Simulation summary

1. Fe5O8 (C2/m), (100) facet, 4.8 Å thick: LDA+U average DOS within approximately ±0.2 eV of the Fermi level 0.372 states/eV per atom, electron spin polarization in an energy window around EF 100 %, maximum atom-resolved spin moment 3.880 μ_B
2. Pd5Sn (C2/m), (110) facet, 10.8 Å thick: GGA-PBEsol average DOS within approximately ±0.2 eV of the Fermi level 0.795 states/eV per atom
3. B2CLu (Pbam), neutral Lu vacancy, 32-atom cell, chemical potentials of the pure elements: r²SCAN+SOC (remark: doubtful: it includes the strain energy of another functional's geometry) formation energy 4.11 eV
4. NiPrZn (P-62m): PBEsol+U average DOS within approximately ±0.4 eV of the Fermi level 0.706 states/eV per atom, electron spin polarization in an energy window around EF 3.81 %, maximum atom-resolved spin moment 1.949 μ_B